The reaction N-H* + HfCl4 → N-HfCl3* + HCl at a full inhibitor layer of butylamine (bound by BuNH2 → C4H11N*; 1.7 per nm²) on amorphous Si<sub>3</sub>N<sub>4</sub> with 4.3 NH<sub>2</sub> and 4.3 NH per 100 Å² of surface (1.16 nm² cell, gas at 10 Pa) was studied in transition-state theory on ωB97M-V//r²SCAN+rVV10 (remark: not checked against measurements; its edge-sharing tetrahedra may be unusually reactive; no saddle was found; one patch of a glass that a learned potential made; the products lie above the transition state; the slab has a lower form; with estimated vibrations), where its log10 of the reaction probability per collision (250 °C) equals 0.0.

Within transition-state theory on HSE06-D3(BJ)//r²SCAN+rVV10, the reaction [C2H5O]* + MoO2Cl2 → Cl* + [C2H5O]MoO2Cl at a full inhibitor layer of ethanol (bound by EtOH + OH* → C2H5O* + H2O; 4.1 per nm²) on amorphous TiO2 with 4.1 OH per nm² (1.46 nm² cell, gas at 10 Pa) (remark: not checked against measurements; no saddle was found; one patch of a glass that a learned potential made; the products lie above the transition state; with estimated vibrations) is found to have a log10 of the reaction probability per collision (400 °C) of 0.0.

Within transition-state theory on r²SCAN+rVV10, the reaction [C4H10O3P]* + Ru(chd)(CO)3 → [C4H10O3P]Ru(chd)(CO)2* + CO (Ru(chd)(CO)3 = tricarbonyl(1,3-cyclohexadiene)ruthenium) at a full inhibitor layer of butylphosphonic acid (bound by BuPO3H2 → PC4H10O3* + ½ H2; 5.6 per nm²) on bare TiN(100) (1.78 nm² cell, gas at 10 Pa) (remark: not checked against measurements; from a constrained structure, not a true saddle; with estimated vibrations) is found to have a log10 of the reaction probability per collision (250 °C) of -81.2.

The reaction O-H* + HfCl4 → O-HfCl3* + HCl on amorphous Si2N2O with 1.7 NH2, 3.4 OH and 3.4 NH per nm² (1.18 nm² cell, gas at 10 Pa) was studied in transition-state theory on HSE06-D3(BJ)//r²SCAN+rVV10 (remark: r2SCAN+rVV10 missed its lab check on sticking probabilities; its edge-sharing tetrahedra may be unusually reactive; one patch of a glass that a learned potential made; the saddle may be that of another motion; the slab has a lower form), where its log10 of the reaction probability per collision (250 °C) equals 0.0.